DFT results

Q: What does HSE03 give for InSbNAs (R3m)?
A: The calculated band gap is 0.84 eV.

Task: estimate the PBEsol result for In3Li (Pm-3m) (remark: doubtful).
Answer: mean Fermi velocity 11.59 10⁵ m/s

Q: What does GFN1-xTB (tight binding) give for moissanite-6H (silicon carbide) (+1% biaxial strain parallel to (10-10))?
A: The hole mass (harmonic mean over directions) is 1.013 m_e.
As measured, SiC (6H, P63mc) has a hole mass of 1 m_e (p-type, Hall measurements).

Q: What does PET-OMat-S (machine-learned potential) give for high-temperature clinoenstatite (magnesium metasilicate) (C2/c) (-1% biaxial strain parallel to (010))?
A: The energy relative to the unstrained cell is 1.536 meV/atom and the mean in-plane stress, positive in tension is -2.407 GPa.